Calculated properties

AgP3O8 (110) (space group C2/m), 8.2-Å-thick slab by DFT (r2SCAN) → ionization energy 6.51 eV
Bi2O2ClBr (space group P4mm), 2D form, 1L nanosheet by vdW-DF-cx (remark: doubtful) → ionization energy 7.41 eV
InAlTe3 (010) (space group Cc), 6.4-Å-thick slab by DFT-PBEsol → ionization energy 5.20 eV
NaIBr3 (100) (space group P-1), 11.1-Å-thick slab by N12-SX → ionization energy 6.89 eV
SrH4N2 (space group I41/amd), (001) surface, 5.5 Å film by PBEsol+D3(BJ) → ionization energy 3.90 eV
tetragonal CsReO4 (001) (space group I41/amd), 14.7-Å-thick slab by r2SCAN+rVV10 → ionization energy 7.69 eV
CaNb2O6 (010) (space group C2/m), 7.6-Å-thick slab by DFT (LDA) → ionization energy 6.96 eV
HgZn2Te3 (11-20) (space group P3m1), 6.6-Å-thick slab by HSE06@PBE → ionization energy 5.61 eV
HgSbTeI (010) (space group Cm), 10.6-Å-thick slab by revTPSS → ionization energy 4.88 eV
ZrSe2I2, P_Se center (site 1 of 2) in a sheet, 1 in every 12 substituted by hybrid DFT (HSE06) → ionization energy 5.89 eV
Ca2MnBr6, neutral Br vacancy (next to 3 Ca) in a sheet, 27-atom cell by r2SCAN+rVV10 (remark: doubtful) → ionization energy 3.25 eV
SnGe (space group Pmma), (001) surface, 6.2 Å film, hydrogen-capped by DFT (LDA) → ionization energy 4.99 eV
Na2SrO2 (11-20) (space group P-3m1), 5.6-Å-thick slab by TM → ionization energy 3.52 eV
RhSbO4 (space group I41md), (110) surface, 11.6 Å film by DFT-PBEsol → ionization energy 6.06 eV
CsZnI3 (110) (space group C2/m), 8.2-Å-thick slab by DFT (r2SCAN) → ionization energy 6.13 eV
Ba2ThAg2Se5 (100) (space group C2/m), 6.3-Å-thick slab by DFT (r2SCAN) → ionization energy 3.83 eV
K3Sb2 (110) (space group C2/c), 6.4-Å-thick slab by sX-LDA (remark: doubtful: this k-mesh is coarse for a metal) → ionization energy 1.92 eV
MgVO3 (110) (space group Cmcm), 4.7-Å-thick slab by hybrid DFT (HSE06) → ionization energy 6.01 eV
SnGeSeTe (space group Pm), 2D form, 1L nanosheet by DFT (LDA) (remark: doubtful) → ionization energy 4.11 eV
HgGaTeI, 2D form by DFT (r2SCAN) (remark: doubtful) → ionization energy 5.71 eV
MgHf2O5 (001) (space group Cmcm), 15.5-Å-thick slab by DFT-PBEsol → ionization energy 5.44 eV
CaBiS2Br (010) (space group C2/m), 8.0-Å-thick slab by DFT-PBEsol → ionization energy 5.84 eV
Na2HgSnSe4 (space group I-4), (100) surface, 16.8 Å film by DFT-PBEsol → ionization energy 5.60 eV
InMnGaF6 (11-20) (space group P312), 8.1-Å-thick slab by r2SCAN+rVV10 → ionization energy 5.95 eV